Simulation summary

Compound & Symmetry & System & Method & Remark & Result \\
\hline
bare monoclinic HfO2(001) & - & Cl atom (bonded to Ta, and to Hf of the surface; Cl-Ta 2.40 Å, Cl-surface Hf 2.85 Å) of intact adsorbed TaCl5, coverage 0.95 per nm² & PBEsol ΔSCF on r2SCAN+rVV10 geometries & its lab check passed, but had no case like this; the surface is metastable, as it has a lower form; at best metastable, as a reacted form is lower & Cl 2p3/2 BE (vs. E_vac of the adsorbate-free surface, one-point calibration to experiment) 204.78 eV \\
diamond cubic Si & - & C-Fe pair (C_Si–Fe_i), net spin moment: 3 μB for charge +1, 2 μB for charge 0, metastable defect configuration for charge 0 & DFT-r2SCAN & the pair isn't bound at some charges & ΔQ in the one-dimensional configuration coordinate diagram (+1/0) 1.34 amu^½ Å; largest atomic displacement between the +1 and 0 charge states 0.08 angstrom \\
amorphous La2Si2O7 & - & one H2O molecule, at one cell's lowest site, centred 1.25 Å from the nearest atom of the undisturbed glass, closest contact H to O 1.49 Å, at rest & r2SCAN+rVV10 & a learned potential made the glass; bonds of the glass change; for the intact gas, which may also react with the glass; counted from a lower form of the glass & 7th highest harmonic normal-mode frequency of the gas species with the glass network fixed 370 cm^-1; 8th highest harmonic normal-mode frequency of the gas species with the glass network fixed 330 cm^-1; 9th highest harmonic normal-mode frequency of the gas species with the glass network fixed 240 cm^-1 \\
erbium-doped ZrO2 in the polar Pca2_1 phase, Er on 6.25% of cation sites with compensating V_O on 1.56% of O sites & - & (001) epitaxial film, biaxial strain of -2%, alloy modelled by one Zr30Er2O63 SQS, spatially uniform switching by oxygen transit through the metal planes, via Pbcm & DFT-PBEsol & not checked against measurements & ferroelectric switching energy barrier 121.6 meV per formula unit; relative energy of the reversed state (initial state = 0, dopants not redistributed) 1.8 meV per formula unit; c-axis spontaneous polarization, half the polarization change on switching 65.8 μC/cm² \\
a single Sb adatom on Os(0001) & - & - & RPBE & not checked against measurements & atomic adsorption energy with respect to the isolated atom (negative means binding) -4.034 eV \\
gas-phase reaction ZnCpMe → ZnMe + Cp & - & - & a collision-limit estimate on ωB97M(2)//PBE0-D3(BJ) & not checked against measurements & common logarithm of an upper bound on the high-pressure-limit rate constant in s⁻¹ at 200 °C -16.0; common logarithm of an upper bound on the high-pressure-limit rate constant in s⁻¹ at 300 °C -9.8; common logarithm of an upper bound on the high-pressure-limit rate constant in s⁻¹ at 400 °C -5.5 \\
gas-phase dissociative ionization e⁻ + TeH(OtBu) → TeH⁺ + OtBu + 2 e⁻ & - & - & ωB97M-V//ωB97X-D3(BJ) & not checked against measurements & thermochemical threshold at 0 K 11.10 eV \\
tetragonal HfSiO4 & I41/amd, #141 & N-H pair (N_O–H_i), charge +2, atom: Hf with 7 O at 2.01 to 2.43 Å and 1 N at 2.20 Å, 2.2 Å from the defect & HSE06 ΔSCF on r2SCAN geometries & such values missed their lab check, which had only other elements; the frozen core may make Hf's shifts 10 to 20% too large & Hf 4f XPS chemical shift relative to the defect-free host 0.65 eV \\